rutile titanium dioxide, under 10 GPa | PET-MAD-S 1.6 (machine-learned potential) | ΔH relative to P21/c: 19.17 meV per atom